{"compound": "Ir(CH2CHCH2)2(ads) → Ir(CH2CHCH2)(CH2CHCH)(ads) + H(ads) on the Ir(111) surface", "method": "RPBE//rev-vdW-DF2", "activation barrier from the adsorbed reactant [eV]": 0.50}